Simulation summary

1. GeSiO$_4$ (space group Imm2, #44), at 2.5 GPa: DFT-r2SCAN lattice parameter along the a axis 5.398 Å, cell length b 8.414 Å, length of lattice vector c 9.288 Å, crystallographic density D$_x$ 2.594 g/cc, mean nearest-neighbour distance 1.627 Å, min. Ge–1NN distance 1.709 Å
2. RbSnBr$_2$I (space group P4/mmm, #123): PBE+SOC formation enthalpy -1.2 eV per atom